DFT results

Q: What does r2SCAN give for Ti5NbC3 [C2/m] (no spin)?
A: The calculated energy gap is 0.00 eV.

Q: What does r2SCAN give for RuErAsO [P4/nmm, No. 129] (remark: 4f moments left out)?
A: The total magnetic moment per atom is 0.00 μ_B/atom.

Task: estimate the r2SCAN result for a neutral missing Bi atom in BiInAu2 [Pm, No. 6].
Answer: M_tot(with vacancy) − M_tot(pristine) 0.00 μB

Q: What does r2SCAN give for La3LiGe3 [Cmcm, No. 63]?
A: The crystal density is 5.82 g/cc, the ΔE vs. competing phases is 81 meV per atom, the cohesive energy of the solid is 4.39 eV per atom and the density of states at the Fermi level is 0.50 per eV per atom.

Task: estimate the r²SCAN+rVV10 result for ZrSnB2O6 [R-3, No. 148].
Answer: atomic volume 12.0 Å3/atom

Task: estimate the G0W0 from r²SCAN result for MoYN3 [C2/c, No. 15] (start: r²SCAN).
Answer: minimum direct G0W0 band gap (r2SCAN starting point) 3.29 eV and minimum direct gap minus fundamental gap from G0W0 on top of r2SCAN 0.16 eV

Task: estimate the r²SCAN+rVV10 result for NdBO3 [P-1] (remark: 4f moments left out).
Answer: total magnetic moment per atom 0.00 μ_B/atom

Q: What does r2SCAN give for HgMgS2 [I-42d, No. 122]?
A: The atomic volume is 24.2 Å3/atom.